First-principles data

r2SCAN+rVV10 predicts that InGaSnTe [Cc, monoclinic] has a formation energy of -0.18 eV per atom.